Computed values

Formula & Symmetry & System & Functional & Remark & Electronic density of states near the Fermi level (within about 0.2 eV) [states/eV per atom] \\
\hline
CoCu$_3$Al$_6$(11-20) & #156 & film 8.1 angstroms in thickness & PBEsol & - & 0.341 \\
Pd$_2$CuIn$_4$(10-11) & #166 & film 10.9 angstroms in thickness & r2SCAN+SOC & - & 0.370 \\
HfTaSi & - & (001)-oriented film, ca. 7 Å thick, in the ordered crystal's own setting & TM & - & 0.600 \\
Rh$_2$In$_2$Sn & - & (10-10)-oriented film, approximately 8 Å thick, indexed in the ordered unit cell, with Al on the outermost In sites & HSE06 & doubtful & 0.359 \\
Au$_2$Ag$_{12}$In$_5$(1 1 0) & #12 & film 13.3 angstroms in thickness & optPBE-vdW & doubtful & 0.329 \\
Ni$_2$AgSi(1 1 0) & #123 & film 9.7 angstroms in thickness & PBEsol & - & 0.412 \\
RhCu3Ga3 & P63/m & (0001) surface, 10.3 Å film & HISS & doubtful & 0.273 \\
MoPd$_2$(0 0 1) & #63 & film 11.1 angstroms in thickness & HSE06 & - & 0.594 \\